| crystal | symmetry | system | theory | remark | result |
|---|---|---|---|---|---|
| gaseous propene | - | C atom (bonded to H and 2 C), isolated-molecule calculation | RPBE ΔSCF on r²SCAN+rVV10 geometries | - | core-level C 1s binding energy (from the vacuum level, calibrated to one measured line) 290.70 eV; core-level C 1s binding-energy shift (relative to C bonded to 4 H in gaseous CH4) -0.14 eV |
| Y-substituted wurtzite Al0.67Sc0.33N (8.33% cation-site substitution) | - | zero stress, single Al28Sc16Y4N48 SQS, homogeneous polarization switching via the nonpolar h-BN-like phase | DFT-LDA | - | spontaneous polarization (half the charge switched along c) 98.4 μC/cm² |
| decomposition of surface-bound SiHCl3 to surface-bound SiCl3 and hydrogen adatom on Rh(211) | - | - | harmonic transition-state theory on r²SCAN+rVV10//rev-vdW-DF2 | the same calculation in rev-vdW-DF2 missed its lab check on barriers; it probably has a faster way to split; the slab's lower magnetic state isn't used; further bonds break past the saddle | log10 of the forward rate constant in s⁻¹ (200 °C) 12.4; log10 of the forward rate constant in s⁻¹ (300 °C) 12.5; log10 of the forward rate constant in s⁻¹ (400 °C) 12.6; log10 of the backward rate constant in s⁻¹ (300 °C, per site at unit coverages) -5.6; log10 of the reaction probability per collision from the gas (300 °C) 0.0 |
| NH3 on the clean bixbyite Y2O3(111) surface | - | intact molecule, surface coverage 0.52 nm^-2 | RPA@PBEsol//r²SCAN+rVV10 | not checked against measurements | adsorption energy (negative if bound) -0.90 eV |
| unimolecular gas-phase decomposition of MoF4(NH2) to MoF4 + NH2 | - | - | CCSD(T)//ωB97X-D3(BJ) | not checked against measurements; some of this molecule's thresholds have a large triples correction | bond dissociation energy at 0 K 3.07 eV |
| an isolated pair of neutral Hf and Bi atoms | - | lowest electronic state found, relative to the separate atoms | scalar-relativistic PBE0 | not checked against measurements | interaction energy (0.45 Å apart) 7876.3 eV; interaction energy (0.5 Å apart) 5490.9 eV; interaction energy (0.6 Å apart) 2824.3 eV; interaction energy (0.7 Å apart) 1570.0 eV; interaction energy (0.8 Å apart) 913.7 eV; interaction energy (0.9 Å apart) 552.6 eV |
| amorphous WO3 with 4.1 OH/nm² (model of the native oxide on W) | - | reaction pyridine → C5H4N* + H* (by C-H scission), cell footprint 1.46 nm², gas pressure set to 10 Pa | transition-state theory on rev-vdW-DF2//r²SCAN+rVV10 | this method missed its lab check on sticking probabilities; a lower path may exist; one patch of a glass that a learned potential made; with estimated vibrations | log10 of the rate constant of the reaction from the adsorbed state in s⁻¹ (250 °C) -11.2 |
| In-site Si in free-standing InSe single layer | - | - | HSE06 hybrid DFT | such sites, shapes and spins missed their lab check | net spin moment (charge +1) 0.0 μB; distance from the Si atom to its nearest neighbour, Se (charge +1) 2.33 Å; Bader charge of the Si atom (charge +1) 1.41 e; net spin moment (charge -1) 0.0 μB; distance from the Si atom to its nearest neighbour, Se (charge -1) 2.45 Å; Bader charge of the Si atom (charge -1) 0.83 e |
| cubic indium sesquioxide | - | Mg_In–Vac_O pair, ground-state structure at each charge state q | HSE06 hybrid DFT | the supercell may bias an open shell's anisotropy; its two charges lie on unlike sites or axes; not checked against measurements | transition level above the valence band top at a hydrostatic volume change of -1.5% (+2/+1) 0.175 eV; transition level above the valence band top at a hydrostatic volume change of +1.5% (+2/+1) 0.199 eV; transition level above the valence band top at -2% biaxial strain in the (001) plane in the most favourable orientation (+2/+1) 0.258 eV; transition level above the valence band top at +2% biaxial strain in the (001) plane in the most favourable orientation (+2/+1) 0.231 eV; transition level above the valence band top at -1% strain under uniaxial stress along [110] in the most favourable orientation (+2/+1) 0.204 eV; transition level above the valence band top at +1% strain under uniaxial stress along [110] in the most favourable orientation (+2/+1) 0.199 eV |
| aqueous-phase reaction of NH3 with SiH(SiH3)2-SiH3 (Si cluster model) that breaks the Si-Si bond | - | 3 added explicit waters, c(etchant) = 1 mol/L, direct no-adduct path instead of the lowest path located | DLPNO-CCSD(T)/CBS//B3LYP-D4 plus ωB97M-V/SMD solvation | this method missed its lab check; rough, as a constrained structure stands in for a saddle | Gibbs energy barrier at 25 °C (largest rise from the reactants or any minimum reached first) 174.8 kJ/mol |
| amorphous InGaZnO4 with a low mass density of 5.24 g cm⁻³ | - | In atom (bonded to 6 O at 2.11 to 2.40 Å), sample 1, generated by quenching, no defect introduced | LAK on r²SCAN geometries | such values missed their lab check, which had only other elements; a learned potential made the glass; the sign means little, as η is near 1 | quadrupole coupling C_Q of ¹¹⁵In -106 MHz |
| α-quartz silicon dioxide | - | point defect Na_i, ground-state structure at each charge state q | DD-r²SCAN | not checked against measurements | lowest principal value of the elastic dipole (positive if it expands the crystal) (charge +1, Fermi level at the valence band top) 0.4 eV; middle principal value of the elastic dipole (positive if it expands the crystal) (charge +1, Fermi level at the valence band top) 1.1 eV; highest principal value of the elastic dipole (positive if it expands the crystal) (charge +1, Fermi level at the valence band top) 7.7 eV |
| alpha-aluminium oxide | - | point defect Vac_O, total spin moment of 1 μB in the +1 charge state and 0 μB in the 0 charge state | HSE06 hybrid DFT | such values missed their lab check | emission width at 0 K (electron capture at charge +1) 0.76 eV; emission width at 0 K (hole capture at charge 0) 0.79 eV |
| Al(CH3CH(CH2)CH3)2(ad) + TiBr4(ad) → Al(CH3CH(CH2)CH3)2Br(ad) + TiBr3(ad) on γ-TiAl(110) (Al-terminated) | - | - | r²SCAN+rVV10//rev-vdW-DF2 | this method puts whole depositions too far uphill; the energy of spin polarization is rev-vdW-DF2's; the slab's lower magnetic state isn't used | reaction energy (each species adsorbed separately) 0.23 eV |
| reaction Mo(N(CH3)2)2N* + H* → Mo(N(CH3)2)N* + HN(CH3)2* on Mo/N-terminated β-Mo2N(001) | - | - | RPBE//rev-vdW-DF2 | this method puts whole depositions too far uphill | reaction energy (each species adsorbed separately) 0.43 eV |
| wurtzite-phase ZnO | - | (0001)-oriented film, ε = -1% (biaxial), monodomain | DFT-LDA | not checked against measurements; may be wrong, to judge by measurements | piezoelectric constant d33,f of a clamped film (along its normal) 4.63 pm/V |
| gas-phase reaction ZrF4 + H2O → ZrF3(OH) + HF | - | - | transition-state theory on r²SCAN-D4//PBE0-D3(BJ) | not checked against measurements; the saddle lies below the separated products; the barrier from the reactants' complex may be much higher | log10 of the rate per molecule in s⁻¹ under 100 Pa of the co-reactant (200 °C) 2.5; log10 of the rate per molecule in s⁻¹ under 100 Pa of the co-reactant (300 °C) 3.2; log10 of the rate per molecule in s⁻¹ under 100 Pa of the co-reactant (400 °C) 3.2 |
| gas-phase reaction Te(iBu)Cl → TeCl + iBu | - | - | PBE0-D3(BJ) | spin-orbit coupling is treated only roughly | bond dissociation enthalpy at 298 K 215.7 kJ/mol; reaction entropy at 298 K and 1 bar 168 J/(mol K) |
| an isolated pair of neutral B and Rb atoms | - | lowest electronic state found, spin-unrestricted | scalar-relativistic ωB97M-V | unlike r2SCAN's | net number of unpaired spins (0.125 Å apart) 2; net number of unpaired spins (0.15 Å apart) 2; net number of unpaired spins (0.2 Å apart) 0.00; net number of unpaired spins (0.25 Å apart) 0.00; net number of unpaired spins (0.3 Å apart) 0.00 |
| CuAl | C2/m | (110) surface, outer planes as cut: Cu/Al/Cu/Cu at depths of 0.0/0.4/0.6/1.0 Å, axes: 12.1 × 4.1 × 6.9 Å | rev-vdW-DF2 | not checked against measurements | surface energy (at mid-range chemical potentials) 1.72 J/m²; surface energy (Al-poor limit) 1.66 J/m²; surface energy (Al-rich limit) 1.79 J/m² |
| a free-standing (201) film of 7 cation layers cut from antipolar orthorhombic (Pbca) ZrO2 | - | indexed on a 10.1 × 5.3 × 5.1 Å cell, bare | r²SCAN+rVV10 | not checked against measurements | effective coordination number in cation layer 1 (counted from the surface, mean of both faces) 4.8; effective coordination number in cation layer 2 (counted from the surface, mean of both faces) 6.3; effective coordination number in cation layer 3 (counted from the surface, mean of both faces) 6.7; effective coordination number in cation layer 4 (counted from the surface, mean of both faces) 7.0 |
| hydroxylated monoclinic HfO2(-111), with 2.3 terminal OH and 2.3 bridging OH per nm² | - | F atom (bonded to W; F-W 1.86 Å) of intact adsorbed WF6, coverage 0.76 per nm² | PBEsol ΔSCF on r²SCAN+rVV10 geometries | its lab check passed, but had no case like this | core-level F 1s binding energy (from the vacuum level of the adsorbate-free surface, calibrated to one measured line) 689.97 eV |
| WGe2 | Pnma | r2SCAN structure, axes b < a < c | LAK + Boltzmann transport with a constant mean free path | the same calculation in r2SCAN missed its lab check; a component's sign depends on the scattering that is assumed | ordinary weak-field Hall coefficient at 295 K (negative if electron-like) (field along a) 27.8 ×10⁻¹⁰ m³/C; ordinary weak-field Hall coefficient at 295 K (negative if electron-like) (field along b) -45.1 ×10⁻¹⁰ m³/C; ordinary weak-field Hall coefficient at 295 K (negative if electron-like) (field along c) -9.57 ×10⁻¹⁰ m³/C; ordinary weak-field Hall coefficient at 295 K (negative if electron-like) (averaged over directions) -8.95 ×10⁻¹⁰ m³/C |
| thermal ALD of Co on Co(0001) using CoCl2 and HCHO | - | doses: 10 Pa for 2 s then 100 Pa for 10 s, with 5 s purges | a mean-field microkinetic model on rev-vdW-DF2 (worse than guessing on published processes) | this model missed its lab check; growth may be false or begin too cold, as the functionals may put it too far downhill; may miss an oxide, with no Hubbard U; saturation is unsure, as dense layers rebuild the surface; by-products leave only because the model's crowding weakens their binding; unlimited, CVD-like growth from an endless supply of gas | net Co growth per cycle (300 °C) 0.33 atoms/nm² |